DFT results

Interstitial cobalt in monoclinic Y2MoO6 was studied in r2SCAN, against HSE06's band edges, where its donor ionisation energy (EC − ED) equals 0.69 eV and its ionization energy of the deepest defect level, measured from the nearer band edge equals 1.37 eV.

Within an optimally tuned hybrid (PBE-based, with a spin-orbit correction), WSe2 (P63/mmc) is found to have a calculated Eg^dir − Eg (optimally tuned hybrid) of 0.72 eV.

the (001) Nb5C2 surface (C2/c) was studied in r2SCAN meta-GGA, where its work function Φ equals 3.4 eV.

Within r2SCAN+rVV10, delta-Sb2Te is found to have a surface energy weighted by Wulff facet area fractions of 0.35 J m⁻², a dominant facet family's share of the equilibrium crystal shape (ECS) area of 46 %, a degree of flatness of the equilibrium particle shape of 2.11, a degree of elongation of the equilibrium particle shape of 1, an ECS sphericity of 0.82 and a formation energy at a particle size of 5 nm of 0.034 eV/atom.